DFT results

Compound & Symmetry & Functional & Result \\
\hline
Cs2Ti5O11 & C2/m & DFT (r2SCAN) & volume 15.7 Å³ per atom \\
orthorhombic Li2AgGeF8 & Cmmm, no. 65 & DFT (r2SCAN) & mean Bader charge (Li) 0.93 e; mean Bader charge (Ag) 1.28 e; mean Bader charge (Ge) 2.81 e; mean Bader charge (F) -0.74 e \\
tetragonal YSn2Ge & P4/mmm, no. 123 & DFT (r2SCAN) & interband ε2 (0.5 eV) 109; interband ε2 (0.75 eV) 78; interband ε2 (1 eV) 41; interband ε2 (1.25 eV) 33; interband ε2 (1.5 eV) 27; interband ε2 (2 eV) 23 \\
orthorhombic Tl2AlF5 & Cmcm, no. 63 & r2SCAN shifted to the HSE06 gap & refractive index at 589 nm (along a) 1.68; refractive index at 589 nm (along b) 1.68; refractive index at 589 nm (along c) 1.73 \\
monoclinic Rb2TiI4F2 & C2/m, no. 12 & hybrid DFT (HSE06) & computed least direct gap 1.87 eV; computed band gap with spin-orbit coupling 1.73 eV; computed least direct gap with spin-orbit coupling 1.83 eV \\
tetragonal Cu10Mn2Sb4S13 & I-42m, no. 121 & DFT (r2SCAN) & distance to the next valence band of its spin 0.00 eV \\
hexagonal SmAuSn & P63mc, no. 186 & DFT (r2SCAN) & volume 24.3 Å³ per atom \\
orthorhombic Li2CrO2 & Immm, no. 71 & r2SCAN+U & largest spin moment within a sphere 2.90 μB \\